Simulation summary

Q: What does GGA-PBEsol give for GaZn (space group P6̄m2) (with the lattice vectors of CdZn)?
A: The calculated energy band gap is 0.00 eV.